Computed values

| formula | space group | theory | remark | mixing energy relative to Pd₅Au and Pd₅Ag in the P4/mmm structure [meV per atom] |
|---|---|---|---|---|
| Pd10AgAu | P4/mmm | HSE03 | doubtful: it includes the strain energy of another functional's geometry | -3.623 |
| Au₃AgPd₂₀ | #139 | HSE03 | doubtful: it includes the strain energy of another functional's geometry | -2.568 |